Simulation summary

- dysprosium diselenide (space group P4/nmm, #129): DFT-r2SCAN calculated density 7.81 g cm⁻³, energy relative to the most stable decomposition products 35 meV/atom, density of states at the Fermi level 0.13 per eV per atom